L12 Ni3Sn [#221], nickel-site iridium, 16.7% Ir by MVS => N(E) within ~0.4 eV of E_F 0.947 states/eV per atom